Simulation summary

Experiment gives K2SiF6 (Fm-3m) a refractive index of 1.34 (hieratite, at 589 nm). HSE06, on the structure from r2SCAN+rVV10, of the electrons alone, at long wavelengths gives hieratite (K2SiF6) a n (HSE06) of 1.366 and a birefringence at the HSE06 level of 0.000.